Simulation summary

monoclinic Al4P2AsSb (space group No. 8), constrained to the Ga4P2AsSb lattice | r²SCAN | shear modulus (VRH average) 44.15 GPa | Hill-averaged Young's modulus 111.7 GPa | ν (Hill average) 0.265 | vL (polycrystal) 6.441 km s⁻¹ | transverse wave speed cT in a polycrystalline solid 3.644 km s⁻¹